Compound; Space group; System; Method; Remark; Result
monoclinic Ba2Hf3O8; C2/m; Cl dopant on an O site (ClO), site 4i at 0.4 0 0.53; r²SCAN with HSE06 band edges; further charges may be stable; "transition level ε(+/0) measured from the VBM 4.90 eV; donor ionization energy (+/0) 0.80 eV"
tetragonal potassium borohydride; P4_2/nmc; Ca dopant on a K site (CaK); r²SCAN with HSE06 band edges; further charges may be stable; FWHM at 300 K of the luminescence from hole capture by a centre of charge 0 0.58 eV
Cu2Zn0.125Mg0.875SiS4; Pmn2_1; disordered solid solution; DFT-r2SCAN; -; formation energy per atom -0.8 eV/atom
cubic Ge3Sb4O12 (100) surface; I-43d; terminated by a half layer of Ge over 2 O; DFT-r2SCAN; -; surface energy 0.9 J m⁻²
molybdenite (molybdenum disulphide); P6_3/mmc; Ta–vacancy defect pair (TaMo–VS); DFT-r2SCAN; -; "lowest energy found relative to the nearest-neighbour configuration for defects 3.98 Å apart in charge state -1 -0.01 eV; lowest energy found relative to the nearest-neighbour configuration for defects 4.61 Å apart in charge state -1 0.03 eV; lowest energy found relative to the nearest-neighbour configuration for defects 5.08 Å apart in charge state -1 0.03 eV"
FeIr7; Fm-3m; (110) surface, ending in FeIr3 over 4 Ir; DFT-r2SCAN; -; electron work function 4.8 eV
SrIrIn4; Pmma; neutral In vacancy, site 2f at 0.25 0.5 0.06, In-rich; DFT-r2SCAN; -; "unrelaxed E_form 1.70 eV; total moment difference (final − initial) 0.0 Bohr magnetons"
ZnSnP1.25Sb0.75; I-42d; disordered solid solution; r²SCAN+rVV10; -; formation energy per atom -0.2 eV/atom
orthorhombic Ba2OSe; Pmn2_1; missing Se atom (VSe); DD-RSH-CAM; further charges may be stable; "transition level ε(2+/+) measured from the VBM 2.07 eV; transition level ε(2+/+) measured down from the CBM 1.56 eV; transition level ε(+/0) measured from the VBM 3.05 eV; donor ionization energy (+/0) 0.58 eV"
hexagonal ZrRhSn; P-62c; dilute solid solution of bismuth; DFT-r2SCAN; it replaces Sn; "enthalpy of solution at saturation 0.90 eV; misfit volume ΔV 3.6 Å³ per solute atom"
rhombohedral perovskite LAO; -; Mg–Sr defect pair (MgAl–SrLa); DFT-HSE06; the host may rearrange around Mg_Al–Sr_La(+1); magnetic moment (q = +1) 1 Bohr magnetons
Tl3BSe3; P21/m; Pb on Tl's site, site 4f at 0.27 0.56 0.67; r²SCAN+rVV10 with HSE06 band edges; -; "transition level ε(+/0) measured from the VBM 1.23 eV; donor ionization energy (+/0) 0.01 eV"
Dy2Au2In; P4/mbm; (110) surface, ending in Dy over 2 In; DFT-r2SCAN; -; electron work function 3.6 eV
ZnVFeO4; Fd-3m; disordered solid solution; r²SCAN+U; -; mean atomic volume 11 Å³ per atom
Ti3Se4; C2/m; (110) surface, ending in Se over Ti and Se; DFT-r2SCAN; -; direction-averaged surface stress (tensile positive) 0.5 N/m
rhombohedral CaMoF6 (01-12) surface; R-3; terminated by F over 2 F; r²SCAN+U; -; "E_SS − E_V (filled surface states) 0.39 eV; direction-averaged surface stress (tensile positive) 0.0 N/m"
La2NiO3F2; Cccm; (110) surface, ending in half a plane of Ni over F, from the bulk band edges; r²SCAN+U; -; ionization energy 4.6 eV
delafossite silver ferrite (01-15) surface; R-3m; terminated by a half layer of Ag over O; r²SCAN+U; -; m_loc of the uppermost Fe sites 3.90 Bohr magnetons
Sb3.571Bi0.429GeTe7; P-3m1; disordered solid solution; DFT-HSE06; -; calculated band gap bowing parameter -0.11 eV
cubic lithium hydride; Fm-3m; native Li interstitial (Li_i); DD-RSH-CAM; -; "transition level ε(+/0) measured from the VBM 5.07 eV; donor ionization energy (+/0) 0.02 eV"
La2O3; -; N migration by the interstitial mechanism, hexagonal, charge -3; RPA+ on HSE06's orbitals; this method missed its lab check; E_mig (within the (0 0 1) plane) 1.50 eV
Co2MnGe0.5Sn0.5; Fm-3m; disordered solid solution; DFT-r2SCAN; -; "alloy formation energy relative to the end members 14.0 meV per atom; solid-solution interaction parameter W 0.224 eV per shared site; net spin moment m_s 1.27 μB per atom; volumetric mass density 9.04 g/cm^3; volume in excess of the Vegard's law prediction 0.1 %"
β-magnesium pyrophosphate; C2/m; N dopant on an O site (NO), site 2c at 0 0 0.5; r²SCAN with HSE06 band edges; further charges may be stable; FWHM at 300 K of the luminescence from electron capture by a centre of charge 0 0.91 eV
monoclinic MgAu2F8 (001) surface; C2/m; terminated by AuF4 over Mg, from the bulk band edges; r²SCAN+rVV10; -; electron affinity χ 6.2 eV